Calculated properties

* rhombohedral CaPbO3 (R3c): r²SCAN magnetization M 0.0 Bohr magnetons per atom